Calculated properties

An Al atom (bonded to 3 Cl, and to O of the surface) of intact adsorbed AlCl3 on fluorinated monoclinic HfO2(001) surface with 7.6 bridging F atoms per nm² (coverage = 0.95/nm2) was studied in r2SCAN+rVV10 (remark: one of several forms of this termination; the surface is metastable, as it has a lower form), where its minimum bond distance r_min(Al–Cl) equals 2.09 angstrom, its longest Al-Cl bond distance equals 2.23 angstrom, its Al–O bond length to the surface equals 1.77 angstrom and its Δz above the uppermost heavy atom of the adsorbate-free surface equals 1.6 angstrom.